Calculated properties

| compound | space group | system | method | result | experimental value |
|---|---|---|---|---|---|
| LuScTa2O8 | Cm | uniaxial [100] strain of -2% | DFT (r2SCAN) | energy relative to the unstrained cell 3.773 meV/atom; uniaxial stress, positive in tension -3.976 GPa | - |
| cubic perovskite lanthanum aluminate | - | biaxially strained by +1.5% in the (110) plane | HSE06@PBE | theoretical smallest direct gap 5.150 eV | unstrained LaAlO3 (perovskite, R-3c): band gap 5.6 eV |